compound & case & theory & remark & result \\
\hline
aqueous cleavage of the Si-N bond of Si(NH2)2F-NHSiH3 (a cluster model of silicon nitride) by NH2OH (by its O) & 3 additional explicit water molecules, 1 M etchant, associative mechanism & ωB97M-V/C-PCM//B3LYP-D4 & this method missed its lab check; in ωB97M-V/SMD it lies below a neighboring minimum, so is no barrier from that side & Gibbs free energy of TS3 (H transfer) relative to the separated reactants at 25 °C 36.9 kJ mol⁻¹; relative Gibbs energy of TS4 (hydrogen transfer, 25 °C, separated reactants taken as zero) 19.2 kJ mol⁻¹; Gibbs energy of the sixth transition state relative to the separated reactants (H transfer, 25 °C) 21.1 kJ/mol; Gibbs energy of the seventh transition state relative to the separated reactants (H transfer, 25 °C) 27.7 kJ/mol \\
aqueous MoO₂(OH)-OMoO₂OH + HF₂⁻ reaction (Mo–O cleavage, MoO₃ cluster model) & 1 M etchant, 3 more waters treated explicitly, bond from the metal to the incoming group forms first & LC-ωPBE-D3(BJ)/SMD//B3LYP-D4 & this method missed its lab check; in ωB97M-V/SMD it lies below a neighboring minimum, so is no barrier from that side; includes the metal's uptake of water; the metal may hold too few waters; forms with a further bridge, which can be much lower, were left out & relative Gibbs energy of TS3 (Mo-O scission, 25 °C, separated reactants = 0) -6.2 kJ mol⁻¹ \\
Si–O bond scission in aqueous Si(OSiH₃)₂Cl-OSiH₃, a molecular model of SiO₂, by H2O with the aid of H₃PO₄ & 3 additional explicit water molecules, 1 M etchant, associative mechanism & ωB97M-V/SMD//B3LYP-D4 & this method missed its lab check; in ωB97M-V/SMD it lies below a neighboring minimum, so is no barrier from that side & ΔG(separated reactants → TS3) at 25 °C with 2 H transfers in TS3 61.9 kJ mol⁻¹; Gibbs free energy of the fourth transition state (Si-O bond cleavage) relative to the separated reactants at 25 °C 56.7 kJ mol⁻¹ \\
the aqueous cleavage of the Si-Si bond of Si(SiH3)2(OH)-SiH3 (a cluster model of silicon) by two HF & 3 further explicit waters, etchant at 1 mol/L, its parts already together, associative path & ωB97M-V/SMD//B3LYP-D4 & this method missed its lab check; in ωB97M-V/SMD it lies below a neighboring minimum, so is no barrier from that side & ΔG(separated reactants → TS3) at 25 °C with 2 H transfers in TS3 87.3 kJ mol⁻¹ \\
aqueous cleavage of the Si-N bond of Si(SiH3)(NH2)2-NHSiH3 (a cluster model of silicon-rich nitride) by F⁻ & 3 additional explicit water molecules, 1 M etchant, associative mechanism & DLPNO-CCSD(T)/CBS//B3LYP-D4 plus ωB97M-V/SMD solvation & this method missed its lab check; the vibrations don't confirm a saddle & relative Gibbs energy of TS3 (Si-N scission, 25 °C, separated reactants = 0) 84.4 kJ mol⁻¹ \\
the aqueous cleavage of the Si-O bond of Si(OSiH3)2(OH)-OH (a cluster model of SiO2) by HF2⁻ & 3 further explicit waters, etchant at 1 mol/L, associative path & LC-ωPBE-D3(BJ)/SMD//B3LYP-D4 & this method missed its lab check; in ωB97M-V/SMD it lies below a neighboring minimum, so is no barrier from that side & relative Gibbs energy of TS3 (Si-O scission, 25 °C, separated reactants = 0) 37.4 kJ mol⁻¹ \\
the aqueous cleavage of the Hf-O bond of Hf(OH)3-OSi(OH)3 (a cluster model of a silicate of Hf) by HCl & 3 further explicit waters, etchant at 1 mol/L, its parts already together, a path on which the metal first binds the new group & PBE0-D3(BJ)/SMD//B3LYP-D4 & this method missed its lab check; no saddle was found, so a constrained structure stands in for it; includes the metal's uptake of water; the metal may hold too few waters; forms with a further bridge, which can be much lower, were left out & relative Gibbs energy of TS3 (Hf-O scission, 25 °C, separated reactants = 0) -11.2 kJ mol⁻¹ \\
Si–O bond-breaking step in the wet etching of SiO₂ (modeled by the Si(OH)F₂-OSiH₃ cluster) by aqueous HF with acetic acid & extra explicit H2O: 3, etchant: 1 mol/L, preassociated, mechanism: associative & LC-ωPBE-D3(BJ)/SMD//B3LYP-D4 & this method missed its lab check; no saddle was found, so a constrained structure stands in for it; in ωB97M-V/SMD it lies below a neighboring minimum, so is no barrier from that side & relative Gibbs energy of TS3 (Si-O scission, 25 °C, separated reactants = 0) 25.1 kJ mol⁻¹ \\
Si–O bond cleavage in Si(OH)₃-OSn(OH)₃ (tin silicate cluster model) by H₃PO₄ in aqueous solution & 3 additional explicit water molecules, 1 M etchant, associative mechanism & r2SCAN-D4/SMD//B3LYP-D4 & this method missed its lab check; in ωB97M-V/SMD it lies below a neighboring minimum, so is no barrier from that side; includes the metal's uptake of water; the metal may hold too few waters; forms with a further bridge, which can be much lower, were left out & Gibbs free energy of TS3 (H transfer) relative to the separated reactants at 25 °C -8.4 kJ mol⁻¹; relative Gibbs energy of TS4 (hydrogen transfer, 25 °C, separated reactants taken as zero) -11.1 kJ mol⁻¹; relative Gibbs energy of transition state 5 (Si–O scission, 25 °C, separated reactants = 0) -4.8 kJ mol⁻¹ \\
Si–N bond cleavage by aqueous HF₂⁻ in the silicon nitride cluster model Si(NHSiH₃)₂(NH₂)-NHSiH₃ & 3 additional explicit water molecules, 1 M etchant, associative mechanism & ωB97M-V/C-PCM//B3LYP-D4 & this method missed its lab check; in ωB97M-V/SMD it lies below a neighboring minimum, so is no barrier from that side & Gibbs free energy of TS3 (H transfer) relative to the separated reactants at 25 °C 53.9 kJ mol⁻¹ \\
Si–N bond cleavage by aqueous H₂F₃⁻ in the silicon nitride cluster model Si(NHSiH₃)₂F-NHSiH₃ & 3 additional explicit water molecules, 1 M etchant, associative mechanism & PBE0-D3(BJ)/SMD//B3LYP-D4 & this method missed its lab check & relative Gibbs energy of TS3 (Si-N scission, 25 °C, separated reactants = 0) 22.0 kJ mol⁻¹; Gibbs free energy of the product complex relative to the separated reactants at 25 °C -47.8 kJ mol⁻¹ \\
aqueous SiF₃-OSiH₃ + H₂F₃⁻ reaction (Si–O cleavage, SiO₂ cluster model) & 3 additional explicit water molecules, 1 M etchant, associative mechanism & PBE0-D3(BJ)/SMD//B3LYP-D4 & this method missed its lab check; in ωB97M-V/SMD it lies below a neighboring minimum, so is no barrier from that side & Gibbs free energy of TS3 (H transfer) relative to the separated reactants at 25 °C -25.6 kJ mol⁻¹ \\
aqueous-phase Ge-O bond scission by H₃PO₄ in the SiGe oxide model cluster Ge(OH)₃-OSiH₃ & 3 additional explicit water molecules, 1 M etchant, associative mechanism & r2SCAN-D4/SMD//B3LYP-D4 & this method missed its lab check; in ωB97M-V/SMD it lies below a neighboring minimum, so is no barrier from that side & relative Gibbs energy of TS3 (Ge-O scission, 25 °C, separated reactants = 0) 29.5 kJ mol⁻¹ \\
wet-etch step in which aqueous OH⁻ cleaves the Si-Si bond of the Si(OSiH₃)₃-SiH₃ cluster representing the silicon underlying the native oxide & 3 additional explicit water molecules, 1 M etchant, associative mechanism & PBE0-D3(BJ)/SMD//B3LYP-D4 & this method missed its lab check; in ωB97M-V/SMD it lies below a neighboring minimum, so is no barrier from that side & Gibbs free energy of TS3 (H transfer) relative to the separated reactants at 25 °C -10.4 kJ mol⁻¹ \\
aqueous cleavage of the Sn-O bond of Sn(OH)3-OSn(OH)2CH3 (a cluster model of a tin-oxo resist) by H2O2 (keeping its O-O bond) & 1 M etchant, 3 more waters treated explicitly, bond from the metal to the incoming group forms first & r2SCAN-D4/SMD//B3LYP-D4 & this method missed its lab check; in ωB97M-V/SMD it lies below a neighboring minimum, so is no barrier from that side; includes the metal's uptake of water; the metal may hold too few waters; forms with a further bridge, which can be much lower, were left out & relative Gibbs energy of TS3 (Sn-O scission, 25 °C, separated reactants = 0) -21.2 kJ mol⁻¹ \\
aqueous reaction Si(NH₂)F₂-NH₂ + F⁻ (Si–N cleavage, SiN_x cluster model) & 3 additional explicit water molecules, 1 M etchant, associative mechanism & PBE0-D3(BJ)/SMD//B3LYP-D4 & this method missed its lab check; in ωB97M-V/SMD it lies below a neighboring minimum, so is no barrier from that side & ΔG(separated reactants → TS3) at 25 °C with 2 H transfers in TS3 19.3 kJ mol⁻¹ \\
the aqueous cleavage of the Ge-O bond of GeH3-OH by HF & 3 further explicit waters, etchant at 1 mol/L, associative path & ωB97M-V/SMD//B3LYP-D4 & this method missed its lab check; no saddle was found, so a constrained structure stands in for it & relative Gibbs energy of TS3 (Ge-O scission, 25 °C, separated reactants = 0) 11.4 kJ mol⁻¹ \\
the aqueous cleavage of the Si-N bond of SiH2(NH2)-NHSiH3 (a cluster model of hydrogen-rich nitride or polysilazane) by H3PO4 & 3 further explicit waters, etchant at 1 mol/L, associative path & PBE0-D3(BJ)/SMD//B3LYP-D4 & this method missed its lab check; no saddle was found, so a constrained structure stands in for it & relative Gibbs energy of TS3 (Si-N scission, 25 °C, separated reactants = 0) -10.6 kJ mol⁻¹ \\
Si–O scission (cluster: Si(CH₃)(OH)₂-OH, model for: low-k OSG, etchant: aq. HF₂⁻) & 3 additional explicit water molecules, 1 M etchant, associative mechanism & ωB97M-V/SMD//B3LYP-D4 & this method missed its lab check & relative Gibbs energy of TS3 (Si-O scission, 25 °C, separated reactants = 0) 38.4 kJ mol⁻¹; Gibbs free energy of the product complex relative to the separated reactants at 25 °C 2.6 kJ mol⁻¹ \\
aqueous cleavage of the Si-O bond of Si(OH)3-OH by NH2OH (by its O) & 3 additional explicit water molecules, 1 M etchant, associative mechanism & ωB97M-V/SMD//B3LYP-D4 & this method missed its lab check; in ωB97M-V/SMD it lies below a neighboring minimum, so is no barrier from that side & relative Gibbs energy of TS3 (Si-O scission, 25 °C, separated reactants = 0) 69.1 kJ mol⁻¹ \\
Si–N hydrolysis of SiH(NH₂)₂-NHSiH₃ (H-rich nitride/polysilazane cluster model) in pure water & associative pathway in pure water, 3 extra explicit H2O & LC-ωPBE-D3(BJ)/SMD//B3LYP-D4 & this method missed its lab check; in ωB97M-V/SMD it lies below a neighboring minimum, so is no barrier from that side & Gibbs free energy of TS3 (H transfer) relative to the separated reactants at 25 °C 14.8 kJ mol⁻¹ \\
neutral Si–N hydrolysis of Si(NH₂)₂F-NHSiH₃ (Si3N4 cluster model) in water & associative pathway in pure water, 2 extra explicit H2O & ωB97M-V/C-PCM//B3LYP-D4 & this method missed its lab check; in ωB97M-V/SMD it lies below a neighboring minimum, so is no barrier from that side & Gibbs free energy of TS3 (H transfer) relative to the separated reactants at 25 °C 33.9 kJ mol⁻¹; relative Gibbs energy of TS4 (hydrogen transfer, 25 °C, separated reactants taken as zero) 37.5 kJ mol⁻¹ \\
P–O bond cleavage in PH(O)(OCH₂CH₃)-OCH₂CH₃ via acid hydrolysis with H₃O⁺ in water & 3 additional explicit water molecules, 1 M etchant, associative mechanism & DLPNO-CCSD(T)/CBS//B3LYP-D4 plus ωB97M-V/SMD solvation & this method missed its lab check; in ωB97M-V/SMD it lies below a neighboring minimum, so is no barrier from that side; probably too high, as the hydronium must stay beside the bond & G(TS3, P-O breaking + H transfer) − G(separated reactants) at 25 °C 100.7 kJ mol⁻¹ \\
the aqueous cleavage of the Si-N bond of Si(NH2)3-NHSiH3 (a cluster model of silicon nitride) by NH2O⁻ & 3 further explicit waters, etchant at 1 mol/L, associative path & ωB97M-V/C-PCM//B3LYP-D4 & this method missed its lab check; in ωB97M-V/SMD it lies below a neighboring minimum, so is no barrier from that side & relative Gibbs energy of TS3 (Si-N scission, 25 °C, separated reactants = 0) 50.6 kJ mol⁻¹ \\
Si(OSiH₃)₂Cl–OSiH₃ + H2O (aqueous Si–O cleavage, SiO₂ cluster model) & associative pathway in pure water, 3 extra explicit H2O & r2SCAN-D4/SMD//B3LYP-D4 & this method missed its lab check; in ωB97M-V/SMD it lies below a neighboring minimum, so is no barrier from that side & Gibbs free energy of TS3 (H transfer) relative to the separated reactants at 25 °C 49.4 kJ mol⁻¹ \\
aqueous H₂O₂ etch step on an oxidized Zr nitride surface (cluster Zr(OH)₃-NHZr(OH)₃, Zr-N bond broken, O-O bond kept) & 1 M etchant, 3 more waters treated explicitly, bond from the metal to the incoming group forms first & LC-ωPBE-D3(BJ)/SMD//B3LYP-D4 & this method missed its lab check; in ωB97M-V/SMD it lies below a neighboring minimum, so is no barrier from that side; includes the metal's uptake of water; the metal may hold too few waters; forms with a further bridge, which can be much lower, were left out & G(TS3) − ΣG(isolated reactants) for Zr–O bond making with H transfer at 25 °C -158.5 kJ mol⁻¹ \\
aqueous oxidation of the Si-P bond of SiH2(OH)-PH2 (a cluster model of phosphorus-doped silicon) by peracetic acid & extra explicit H2O: 3, etchant: 1 mol/L, reaction type: multistep oxidation & PBE0-D3(BJ)/SMD//B3LYP-D4 & this method missed its lab check; no saddle was found, so a constrained structure stands in for it & G(TS3, Si-O breaking + H transfer) − G(separated reactants) at 25 °C -275.3 kJ mol⁻¹ \\
aqueous cleavage of the B-N bond of B(OH)2-NHBH2 (a cluster model of boron nitride) by water (helped by H3PO4) & 3 additional explicit water molecules, 1 M etchant, associative mechanism & ωB97M-V/C-PCM//B3LYP-D4 & this method missed its lab check; in ωB97M-V/SMD it lies below a neighboring minimum, so is no barrier from that side & relative Gibbs energy of TS3 (B-N scission, 25 °C, separated reactants = 0) 56.9 kJ mol⁻¹ \\
the aqueous cleavage of the Si-N bond of Si(NH2)(OH)2-NH2 (a cluster model of silicon nitride) by F⁻ & 3 further explicit waters, etchant at 1 mol/L, associative path & ωB97M-V/C-PCM//B3LYP-D4 & this method missed its lab check; in ωB97M-V/SMD it lies below a neighboring minimum, so is no barrier from that side & Gibbs free energy of TS3 (H transfer) relative to the separated reactants at 25 °C 37.1 kJ mol⁻¹ \\
Si-O bond-breaking step for hydridosilsesquioxane (cluster model SiH₃-OSiH₃) reacting with the HF/H₃O⁺ pair in water & extra explicit H2O: 3, etchant: 1 mol/L, preassociated, mechanism: associative & DLPNO-CCSD(T)/CBS//B3LYP-D4 plus ωB97M-V/SMD solvation & this method missed its lab check; no saddle was found, so a constrained structure stands in for it & relative Gibbs energy of TS3 (Si-O scission, 25 °C, separated reactants = 0) 28.2 kJ mol⁻¹ \\
cleavage of the Si–Si bond in the Si cluster model Si(SiH₃)₂(OH)-SiH₃ by aqueous F⁻ & 1 further explicit water, etchant at 1 mol/L, associative path & ωB97M-V/SMD//B3LYP-D4 & this method missed its lab check; in ωB97M-V/SMD it lies below a neighboring minimum, so is no barrier from that side; with so few waters the separated reactants lie too high, so the etchant seems too reactive & Gibbs free energy of TS3 (H transfer) relative to the separated reactants at 25 °C 10.2 kJ mol⁻¹ \\
Si–Si bond-breaking reaction in H2O solution between HF and an edge Si(OH)F-Si unit of the H-saturated Si10 cage representing a silicon (100) facet & 3 additional explicit water molecules, 1 M etchant, associative mechanism & r2SCAN-D4/SMD//B3LYP-D4 & this method missed its lab check; in ωB97M-V/SMD it lies below a neighboring minimum, so is no barrier from that side & ΔG(separated reactants → TS3) at 25 °C with 2 H transfers in TS3 26.7 kJ mol⁻¹ \\